Simulation summary

| formula | space group | system | theory | remark | largest local magnetic moment (spin contribution) [μ_B] |
|---|---|---|---|---|---|
| N3 Ni1 Sr3 | Cmcm | - | DFT-r2SCAN | doubtful: two programs disagree under PBEsol | 0.464 |
| manganese selenide | P3̄m1 | (0001) biaxial strain, ε = +1% | LDA (VWN) | - | 3.924 |
| copper niobate | C2/m | - | PBE0 | not the ground state | 0.788 |
| copper(II) hexafluorozirconate | P1̄ | - | LDA (VWN) | - | 0.000 |